First-principles data

Compound	Case	Method	Remark	Result
InGaZnO4 in the amorphous state	O atom (of a hydroxyl; neighbours Ga at 1.87 Å (which has 4 O), In at 2.21 Å (6 O); H at 0.991 Å; 0.99 Å from the defect) at interstitial H (charge +1; as a hydroxyl; nearest metals Ga at 2.4 Å, Ga at 2.5 Å, In at 2.5 Å, In at 2.6 Å and Zn at 3.3 Å)	r²SCAN with half a core hole	such values missed their lab check; a learned potential made the glass	O K-edge XANES onset shift (same atom, with defect minus without) 2.33 eV; O K-edge XANES centroid shift (same atom, with defect minus without) 1.40 eV
In2O3 in the amorphous state	O atom (of those within 4 Å) whose 1s level changes most at an O vacancy (charge 0)	r²SCAN with half a core hole	such values missed their lab check; a learned potential made the glass; most sites may ionize in a larger cell; some sites aren't minima in HSE06; some sites include a lasting rearrangement of the glass	O K-edge XANES onset energy shift with respect to the same atom in the defect-free host, 12-site average -0.33 eV; ΔE_onset (O K-edge XAS, same atom with defect minus without, min over 12 sites) -0.89 eV; chemical shift of the O K absorption edge onset relative to the same atom with no defect (top of the range over 12 sites) 0.20 eV; 1σ(ΔE_onset) for O K-edge absorption over 12 sites 0.32 eV; shift of the onset of the O K-edge absorption (relative to the same atom without the defect, mean over the 5 sites where it's bonded to 3 In) -0.37 eV; shift of the onset of the O K-edge absorption (relative to the same atom without the defect, mean over the 7 sites where it's bonded to 4 In) -0.30 eV